{"formula": "intermetallic CaYAgCu", "sg": "F-43m, #216", "case": "neutral Ca vacancy (V_Ca), 32 atoms per supercell", "xc": "DFT (LDA)", "near-Fermi-level density of states (DOS, window half-width ≈ 0.4 eV) [states/eV per atom]": 0.753}